Simulation summary

α-Al2O3 (R-3c), N on O's site next to interstitial H, charge +1, spin 1/2, about C1 symmetry, nucleus: O with 4 Al at 1.86 to 1.99 Å, 2.74 Å from the atom with the most spin
functional: HSE06
¹⁷O principal hyperfine coupling constant (smallest in magnitude): 0.94 MHz
¹⁷O A-tensor eigenvalue of intermediate magnitude: 1.01 MHz
principal component of A(¹⁷O) with the largest absolute value: -21.9 MHz
A_iso^core(¹⁷O): 6.13 MHz

InGaZnO4 (amorphous), O atom (bonded to 3 In and 1 Zn; 2.80 Å from the defect) at an O vacancy (charge +2; the missing O was bonded to 3 In and 1 Ga; nearest metals In at 2.2 Å, Ga at 2.4 Å, In at 2.4 Å, In at 2.6 Å and Ga at 3.4 Å)
functional: HSE06 on r2SCAN geometries
remark: such values missed their lab check; a learned potential made the glass
¹⁷O NMR quadrupolar coupling parameter C_Q: 3.51 MHz

Y-doped rocksalt Al0.67Sc0.33N with 12.5% of the cation sites substituted, fully relaxed Al26Sc16Y6N48 supercell, one special quasi-random structure
functional: HSE06 on r2SCAN+rVV10 geometries
remark: the same calculation in r2SCAN+rVV10 missed its lab check
energy relative to the wurtzite phase: 146.1 meV per formula unit

zinc-blende SiC, Ga atom occupying a Si lattice site, net charge -1 e
functional: r2SCAN + T-matrix
remark: not checked against measurements; the defect's scattering is probably a little low; a weak resonance can come from the cell's size
ν_res for phonon scattering: 5.8 THz

trivalent Si center back-bonded to two Si atoms and one O atom near the interface of Si(001)/SiO2/HfO2, 0.6 Å into the Si from interface 1, the upper (001) face of Si against SiO2, total charge 0, reaction: Si• + HCl → Si-Cl + H
functional: r²SCAN
remark: one path at one site in one model; the released atom ends up bonded, not free; not checked against measurements
energy barrier from the initial state to the transition state: 0.46 eV

a-HfO2 (6.7 OH/nm²), reaction [C4H10O3P]H* + Hf(MeCp)2Me(OMe) → [C4H10O3P]Hf(MeCp)2(OMe)* + CH4 (Hf(MeCp)2Me(OMe) = methoxo(methyl)bis(methylcyclopentadienyl)hafnium) at a full inhibitor layer of butylphosphonic acid (bound by BuPO3H2 + OH* → PC4H10O3* + H2O; 3.3 per nm²), in-plane cell area 1.19 nm²
functional: r2SCAN+rVV10
remark: one patch of a glass that a learned potential made
reacting H-C distance at the transition state: 1.42 angstrom
reacting Hf-O distance at the transition state: 3.39 angstrom
reacting O-H distance at the transition state: 1.18 angstrom
reacting Hf-C distance at the transition state: 2.38 angstrom

a 5-layer stack of BN in Ab Bc Ab Bc Cb stacking, sites lettered from the bottom, anions in capitals
functional: HSE06-D3(BJ) on r2SCAN+rVV10 geometries
remark: not checked against measurements
electrostatic potential difference (vacuum above minus vacuum below): 113.6 mV
out-of-plane dipole moment per unit area P_2D (positive upward): 1.006 pC/m

amorphous oxide of Ga and Zn in the atomic ratio 5:1, O atom (neighbours Ga at 1.89 Å (which has 4 O), Ga at 1.94 Å (4 O), Zn at 2.01 Å (4 O); 2.6 Å from the defect) at an O vacancy holding one H (charge 0; as H on metal; the missing O was bonded to 3 Ga; nearest metals Ga at 1.6 Å, Ga at 1.7 Å, Ga at 1.9 Å, Zn at 3.2 Å and Ga at 3.3 Å)
functional: r²SCAN
remark: a learned potential made the glass; this form is never the stable one in HSE06
site-projected s spin magnetisation (PAW sphere): 0.021 electrons
p-electron spin moment of the atom within its PAW sphere: 0.084 electrons

gas-phase dissociative electron attachment e⁻ + 4-MeOC6H4NH2 → C6H6N⁻ (SMILES Nc1cc[c]cc1) + OCH3, parent molecule: 4-methoxyaniline
functional: ωB97M-V//ωB97X-D3(BJ)
remark: not checked against measurements
0 K thermochemical threshold energy: 3.27 eV

bare (100)-oriented Si0.5Ge0.5 surface reconstructed into a p(2×2) pattern of tilted dimers, reaction GeH4 → GeH3* + H*, in-plane cell area 1.22 nm²
functional: r2SCAN+rVV10
remark: one random arrangement of the alloy
length of the new Ge-Ge bond in the product: 2.42 Å
bond distance of the new H-Si bond in the final state: 1.50 angstrom

the reaction Ir(CH2CHCH2)(CO)3* + O* → Ir(CH2CHCH2)(CO)2* + CO2* on Ir(111)
functional: harmonic transition-state theory on rev-vdW-DF2
remark: this method missed its lab check on barriers; a bond is so stretched that an adsorbate may be little more than its pieces; a ligand is bound by another atom than usual; a lower path, on which other bonds change too, may exist; only an estimate, as no saddle converged; further bonds break past the saddle
log10 of the forward rate constant in s⁻¹ at 200 °C, per site at unit coverages: 1.1
log10 of the forward rate constant in s⁻¹ at 300 °C, per site at unit coverages: 3.1
log10 of the forward rate constant in s⁻¹ at 400 °C, per site at unit coverages: 4.6

AlN:Ga (50 cat%), layered hexagonal structure with the layers fixed flat, fully relaxed Al24Ga24N48 supercell, one special quasi-random structure
functional: HSE06 on r2SCAN+rVV10 geometries
remark: not checked against measurements
energy relative to the wurtzite phase: 393.9 meV per formula unit

wurtzite-structure GaN with 8.33% of its cation sites occupied by Gd, (0001) epitaxial film, +3% biaxial strain, alloy modeled by one Ga44Gd4N48 SQS
functional: LDA
remark: not checked against measurements
unit-cell dimension a: 3.305 angstrom
unit-cell edge c: 5.082 angstrom

diamond cubic Si, complex formed by a substitutional Ge atom and interstitial C, charge -1, spin 1/2, about Cs symmetry, nucleus: Si with 1 C at 1.80 Å, 2 Si at 2.32 Å and 1 Ge at 2.47 Å, 3.02 Å from the atom with the most spin
functional: r2SCAN on HSE06 geometries
remark: the isotropic part lacks core polarization
²⁹Si isotropic hf coupling (A_xx + A_yy + A_zz)/3: -67.4 MHz
anisotropic ²⁹Si hyperfine constant b (A∥ = a + 2b): -1.16 MHz

the gas-phase reaction Y(NHMe)3 → YH(NHMe)2 + HN=CH2
functional: CCSD(T)//PBE0-D3(BJ)
remark: not checked against measurements
enthalpy change of the reaction at 298 K: 200.5 kJ/mol

aluminum (100) surface, bare before adsorption, with 18.9 × 10¹⁴ F atoms/cm² adsorbed, removal of one surface atom as AlF3(g), 1.27 nm² slab cell
functional: RPBE//r2SCAN+rVV10
remark: not checked against measurements; a rebuilt layer, which a real surface needn't reach; an upper bound
ΔE_rem (minimum over sites found, any ligands supplied by the surface): 1.32 eV